Simulation summary

Formula & System & Theory & Remark & Result \\
\hline
amorphous In-Ga oxide (In:Ga = 1:1) & H atom (neighbours In at 1.89 Å (which has 4 O), In at 1.99 Å (5 O); nearest O at 2.59 and 2.83 Å) at an O vacancy holding one H (charge 0; as H on metal; the missing O was bonded to 2 In and 1 Ga; nearest metals Ga at 2.0 Å, In at 2.0 Å, In at 2.1 Å, In at 3.7 Å and Ga at 3.7 Å) & LAK on r²SCAN geometries & not checked against measurements; a learned potential made the glass; it may ionize in a larger cell; this form is never the stable one in HSE06 & isotropic hyperfine constant A$_{iso}$ of ¹H 126 MHz; A$_{min}$(¹H) (hyperfine principal value of smallest magnitude) 122 MHz; intermediate-magnitude principal value of the ¹H hyperfine tensor 124 MHz; ¹H HFCC (largest-magnitude principal component) 133 MHz \\
amorphous InGaZnO4 (cooled at 3 K/ps) & H atom (neighbours Ga at 1.68 Å (which has 3 O), Ga at 1.98 Å (3 O); nearest O at 2.64 and 2.79 Å) at an O vacancy holding one H (charge 0; as H on metal; the missing O was bonded to 1 In and 2 Ga; nearest metals Ga at 1.8 Å, Ga at 2.2 Å, In at 2.4 Å, In at 3.2 Å and In at 3.7 Å) & LAK on r²SCAN geometries & not checked against measurements; a learned potential made the glass; it may ionize in a larger cell; this form is never the stable one in HSE06 & isotropic hyperfine constant A$_{iso}$ of ¹H 8.0 MHz; A$_{min}$(¹H) (hyperfine principal value of smallest magnitude) 6.7 MHz; intermediate-magnitude principal value of the ¹H hyperfine tensor 7.0 MHz; ¹H HFCC (largest-magnitude principal component) 10.3 MHz \\
amorphous oxide with a metal composition of In:Ga:Zn = 5:1:6 & H atom (neighbours Zn at 1.73 Å (which has 3 O), In at 2.06 Å (5 O); nearest O at 2.51 and 2.67 Å) at an O vacancy holding one H (charge 0; as H on metal; the missing O was bonded to 2 In and 2 Zn; nearest metals Zn at 1.9 Å, In at 2.0 Å, In at 2.0 Å, Zn at 2.3 Å and Zn at 3.1 Å) & LAK on r²SCAN geometries & not checked against measurements; a learned potential made the glass; it may ionize in a larger cell; this form is never the stable one in HSE06 & isotropic hyperfine constant A$_{iso}$ of ¹H 91 MHz; A$_{min}$(¹H) (hyperfine principal value of smallest magnitude) 88.0 MHz; intermediate-magnitude principal value of the ¹H hyperfine tensor 89.0 MHz; ¹H HFCC (largest-magnitude principal component) 98.0 MHz \\
Ga$_{2}$O$_{3}$ (amorphous) & H atom (neighbours Ga at 1.56 Å (which has 2 O); nearest O at 2.41 and 2.59 Å) at an O vacancy with one H 2.1 Å away (charge 0; as H on metal; the missing O was bonded to 3 Ga; the metals nearest to the vacant site are Ga at 1.1 Å, Ga at 1.8 Å, Ga at 3.0 Å, Ga at 3.5 Å and Ga at 3.7 Å) & HSE06 on r²SCAN geometries & not checked against measurements; a learned potential made the glass; this form is never the stable one in HSE06 & isotropic hyperfine constant A$_{iso}$ of ¹H 299 MHz; A$_{min}$(¹H) (hyperfine principal value of smallest magnitude) 296 MHz; intermediate-magnitude principal value of the ¹H hyperfine tensor 300 MHz; ¹H HFCC (largest-magnitude principal component) 302 MHz \\
amorphous In-Ga-Zn oxide (In:Ga:Zn = 1:3:6) & H atom (neighbours Ga at 1.55 Å (which has 3 O); nearest O at 2.40 and 2.58 Å) at an O vacancy holding one H (charge 0; as H on metal; the missing O was bonded to 2 Ga and 1 Zn; nearest metals Ga at 1.7 Å, Zn at 2.0 Å, Ga at 2.3 Å, Zn at 3.2 Å and Ga at 3.3 Å) & HSE06 on r²SCAN geometries & not checked against measurements; a learned potential made the glass; this form is never the stable one in HSE06 & isotropic hyperfine constant A$_{iso}$ of ¹H 2.7 MHz; A$_{min}$(¹H) (hyperfine principal value of smallest magnitude) 1.5 MHz; intermediate-magnitude principal value of the ¹H hyperfine tensor 1.8 MHz; ¹H HFCC (largest-magnitude principal component) 4.7 MHz \\
amorphous oxide with a metal composition of In:Ga:Zn = 4:2:3 & H atom (neighbours In at 1.80 Å (which has 4 O), Zn at 1.85 Å (3 O); nearest O at 2.80 and 2.81 Å) at an O vacancy holding one H (charge 0; as H on metal; the missing O was bonded to 2 In and 1 Zn; nearest metals Zn at 1.8 Å, In at 1.8 Å, In at 3.3 Å, Ga at 3.5 Å and In at 3.5 Å) & HSE06 on r²SCAN geometries & not checked against measurements; a learned potential made the glass; it may ionize in a larger cell; this form is never the stable one in HSE06 & isotropic hyperfine constant A$_{iso}$ of ¹H 16.8 MHz; A$_{min}$(¹H) (hyperfine principal value of smallest magnitude) 15.9 MHz; intermediate-magnitude principal value of the ¹H hyperfine tensor 16.3 MHz; ¹H HFCC (largest-magnitude principal component) 18.3 MHz \\
amorphous indium zinc oxide with an atomic In:Zn ratio of 2:1 & H that isn't a hydroxyl's at an O vacancy holding one H (charge 0; with one electron trapped on metals) & LAK on r²SCAN geometries & not checked against measurements; a learned potential made the glass; such forms are almost never the stable ones; most sites may ionize in a larger cell; some sites aren't minima in HSE06; some sites ionize in HSE06; some sites have a separate and much higher structure than the next lower charge's & average isotropic ¹H hyperfine coupling constant over 11 sites 78 MHz; minimum isotropic ¹H HFCC across 11 sites 25 MHz; maximum isotropic hfc constant for ¹H (11 sites) 211 MHz; site-to-site variation in the isotropic ¹H hyperfine coupling (1σ, 11 sites) 64 MHz; a$_{iso}$(¹H), mean of 4 sites with 2 In bonded 110 MHz; isotropic ¹H hyperfine constant averaged over the 3 sites coordinated by 1 In and 2 Zn 42 MHz \\
amorphous oxide with a metal composition of In:Ga:Zn = 3:2:1 & H atom (neighbours Ga at 1.57 Å (which has 3 O), Zn at 1.93 Å (4 O); nearest O at 2.43 and 2.63 Å) at an O vacancy with one H 3.4 Å away (charge 0; as H on metal; the missing O was bonded to 1 Ga and 3 Zn; the metals nearest to the vacant site are Zn at 1.7 Å, Ga at 1.8 Å, Zn at 2.0 Å, In at 3.2 Å and Ga at 3.5 Å) & LAK on r²SCAN geometries & not checked against measurements; a learned potential made the glass; this form is never the stable one in HSE06 & isotropic hyperfine constant A$_{iso}$ of ¹H 3.5 MHz; A$_{min}$(¹H) (hyperfine principal value of smallest magnitude) 2.4 MHz; intermediate-magnitude principal value of the ¹H hyperfine tensor 2.6 MHz; ¹H HFCC (largest-magnitude principal component) 5.6 MHz \\